[r²SCAN+rVV10 with HSE06 band edges] BaAgSb(10-12) covered by MgSiN2(120): barrier height for holes going from MgSiN2 to BaAgSb = -2.84 eV, barrier height for electrons going from BaAgSb to MgSiN2 = 2.40 eV